According to r²SCAN+rVV10, Mo(CO)6 adsorbed on a full inhibitor layer of pyrrole (bound by pyrrole → C4H4N* + ½ H2; 4.7 per nm²), less one molecule per cell, on bare W(110) surface (supercell area of 1.48 nm²) has a d(O_ads–W_surf), shortest of 2.19 Å, a vertical distance of the precursor's Mo above the undisturbed layer's highest heavy atom of 0.8 Å and a total Bader charge of the adsorbed molecule of -0.29 e.